DFT results

We ran PET-OMat-S (machine-learned potential) on H6MnO3F3 in R3m (remark: without LO-TO splitting) and found that its maximum zone-center phonon frequency (no LO-TO splitting) is 3189 cm⁻¹.
We ran HSE06 on Cu2TiSe2Te in Imm2, orthorhombic (same cell size and shape as Cu2SnSe2Te) and found that its theoretical direct band gap is 1.394 eV.
We ran PBEsol on Li2CaMgI6 in R3 and found that its theoretical band gap is 3.38 eV.
We ran GAM on FePSe in P2_1/c, monoclinic and found that its effective mass of electrons is 2.16 m_e.